DFT results

Task: estimate the PBEsol on rescaled r2SCAN cells result for amorphous Hf41Si11N48 (nonmagnetic calculation) (remark: not checked against measurements; a learned potential made the glass).
Answer: density 10.03 g/cm³

Q: What does transition-state theory on optB88-vdW//r2SCAN+rVV10 give for MoCl5 adsorbed on a full inhibitor layer of 3-hexyne (bound by hexyne → C6H9* + ½ H2; 3.2 per nm²) on bare Ru(0001) (1.57 nm² cell) (remark: not checked against measurements; each molecule is taken to wait as the bound ion; the adsorbed precursor is ionized, so this holds only at about one per cell; with estimated vibrations)?
A: The Arrhenius activation energy of molecular desorption (400 °C) is 1.39 eV, the log10 of the rate constant of molecular desorption in s⁻¹ (250 °C) is 3.4, the log10 of the rate constant of molecular desorption in s⁻¹ (400 °C) is 6.4 and the log10 of the rate constant of molecular desorption in s⁻¹ (550 °C) is 8.3.

Task: estimate the HSE06-D3(BJ)//r2SCAN+rVV10 result for the reaction O-H* + InMe3 → O-InMe2* + CH4 (first ligand exchange) on hydroxylated alpha-Al2O3 (0001) surface with 15.3 bridging OH groups per square nanometre (A = 1.37 nm² per surface cell) (remark: not checked against measurements).
Answer: adsorption energy before reaction (negative if bound) -1.35 eV, reaction energy (from the separated reactants to the separated products) -1.58 eV, reaction energy (from the separated reactants to the separated products, at the best site found) -1.67 eV, reaction energy (from the separated reactants to the adsorbed products, before desorption) -1.77 eV and desorption energy of the gaseous product 0.19 eV

Task: estimate the scalar-relativistic Hartree-Fock result for the boron–tin neutral-atom pair in isolation (state: lowest found, energy reference: free atoms) (remark: not checked against measurements).
Answer: interaction energy (1.5 Å apart) 6.202 eV, interaction energy (1.6 Å apart) 3.294 eV, interaction energy (1.8 Å apart) -0.092 eV and interaction energy (2 Å apart) -1.310 eV

Task: estimate the ωB97X-D3(BJ) result for gaseous SnCl3(OiPr)⁺ (doublet, cation of: trichloro(isopropoxo)tin) (remark: the ion is at best metastable).
Answer: zero-point energy 2.721 eV

Q: What does transition-state theory on optB88-vdW//r2SCAN+rVV10 give for the reaction O-H* + MoO2Br2 → O-MoOBr2(OH)* on SiOCH model surface of methylated a-SiO2 (2.8 Si-CH3/nm², 1.4 OH/nm²) (A = 1.45 nm², P = 10 Pa) (remark: r2SCAN+rVV10 missed its lab check on sticking probabilities; one patch of a glass that a learned potential made; the slab may have a lower form; with estimated vibrations)?
A: The log10 of the rate constant of the reaction from the adsorbed state in s⁻¹ (250 °C) is 2.6.

Task: estimate the B3LYP-D4/C-PCM result for Si-Si oxidation in the SiH2(OH)-SiH(SiH3)2 silicon cluster model by H2O2(aq) (multistep oxidation in 1 M etchant with 3 extra explicit solvent waters) (remark: this method missed its lab check).
Answer: Gibbs energy rise at 25 °C (between the two points that set ωB97M-V's barrier) 81.0 kJ/mol

Q: What does r2SCAN give for a Zn atom (with a share of the trapped electrons; neighbours O at 1.97, 2.04 and 2.16 Å; nearest metal Ga at 2.49 Å; 1.88 Å from the defect) at an O vacancy (charge 0; the missing O was bonded to 1 In, 1 Ga and 2 Zn; nearest metals Ga at 1.6 Å, Zn at 1.9 Å, Zn at 2.5 Å, In at 2.5 Å and Ga at 3.5 Å) in amorphous InGaZnO4 (cooled at 3 K/ps) (remark: not checked against measurements; a learned potential made the glass; with the core hole its sign may differ)?
A: The initial-state Zn 1s binding-energy shift (relative to its element's mean in the defect-free film) is 0.27 eV and the initial-state Zn 1s binding-energy shift (relative to the same atom without the defect) is 0.29 eV.

Task: estimate the r2SCAN result for an O atom (bonded to 2 In and 2 Zn at 2.01 to 2.28 Å) in amorphous In-Ga-Zn oxide (In:Ga:Zn = 3:1:2) (defect-free, quenched sample 7) (remark: such values missed their lab check; a learned potential made the glass).
Answer: quadrupole coupling C_Q of ¹⁷O -1.52 MHz and field-gradient asymmetry η 0.47

Task: estimate the r2SCAN + Boltzmann transport with a constant relaxation time result for perovskite PdLaO3 (r2SCAN cell and atomic positions, with b > a > c) (remark: this method missed its lab check on Hall coefficients for a constant mean free path; the mean Hall coefficient's sign depends on the scattering that is assumed; so anisotropic that a polycrystal's value can lie far from the mean).
Answer: ordinary weak-field Hall coefficient at 295 K (negative if electron-like) (field along a) -0.482 ×10⁻¹⁰ m³/C, ordinary weak-field Hall coefficient at 295 K (negative if electron-like) (field along b) 2.30 ×10⁻¹⁰ m³/C, ordinary weak-field Hall coefficient at 295 K (negative if electron-like) (field along c) 0.187 ×10⁻¹⁰ m³/C and ordinary weak-field Hall coefficient at 295 K (negative if electron-like) (averaged over directions) 0.670 ×10⁻¹⁰ m³/C

Task: estimate the HSE06 result for Sn(Zr) in monoclinic ZrO2 (charge state q = 0).
Answer: distance from Sn to O (the 4th to 5th nearest O) 2.13 Å, stretching force constant between Sn and O (the 4th to 5th nearest O) 4.3 eV/Å², distance from Sn to O (the 6th nearest O) 2.19 Å, stretching force constant between Sn and O (the 6th nearest O) 1.0 eV/Å², distance from Sn to O (the 7th nearest O) 2.37 Å and stretching force constant between Sn and O (the 7th nearest O) -1.9 eV/Å²

Q: What does binary-encounter-Bethe (BEB) theory on Hartree-Fock orbitals with an ωB97M-V threshold give for gaseous ZrCp(OH) (name: (cyclopentadienyl)(hydroxo)zirconium) (remark: not checked against measurements; Hartree-Fock's electronic state may differ from DFT's)?
A: The total electron-impact ionization cross section at 50 eV is 17.3 Å², the total electron-impact ionization cross section at 70 eV is 18.0 Å², the total electron-impact ionization cross section at 100 eV is 17.4 Å², the total electron-impact ionization cross section at 200 eV is 13.7 Å², the total electron-impact ionization cross section at 500 eV is 8.05 Å² and the total electron-impact ionization cross section at 1000 eV is 4.88 Å².